First-principles data

IrNaCs3O6 (R-3c) | r2SCAN meta-GGA | Ir–O nearest-neighbor distance: 1.88 angstrom | Na–O nearest-neighbor distance: 2.43 angstrom | Cs–O nearest-neighbor distance: 2.96 angstrom
C5N5S3Cl (P2_1/c) | r2SCAN+rVV10 | C–N nearest-neighbor distance: 1.16 angstrom | N–S nearest-neighbor distance: 1.63 angstrom | C–Cl nearest-neighbor distance: 1.71 angstrom | C–S nearest-neighbor distance: 1.72 angstrom
Ir4ZrMg3 (Im-3m) | r2SCAN meta-GGA | Mg–Ir nearest-neighbor distance: 2.72 angstrom | Zr–Ir nearest-neighbor distance: 2.72 angstrom
BiGaPt6 (P4/mmm) | r2SCAN meta-GGA | Pt–Ga nearest-neighbor distance: 2.74 angstrom | Pt–Pt nearest-neighbor distance: 2.74 angstrom | Pt–Bi nearest-neighbor distance: 2.85 angstrom
NaUO2(CO3) (Pmn21) | r2SCAN+U | C–O nearest-neighbor distance: 1.27 angstrom | U–O nearest-neighbor distance: 1.84 angstrom | Na–O nearest-neighbor distance: 2.37 angstrom
Sc6MnBi2 (P-62m) | r2SCAN meta-GGA | Sc–Mn nearest-neighbor distance: 2.75 angstrom | Sc–Bi nearest-neighbor distance: 3.02 angstrom
In5Ir4Ni (P4/mmm) | r2SCAN meta-GGA | Ni–In nearest-neighbor distance: 2.71 angstrom | Ir–In nearest-neighbor distance: 2.79 angstrom
PuMgRbCl6 (P-31c) | r2SCAN+U | Mg–Cl nearest-neighbor distance: 2.52 angstrom | Pu–Cl nearest-neighbor distance: 2.74 angstrom | Rb–Cl nearest-neighbor distance: 3.30 angstrom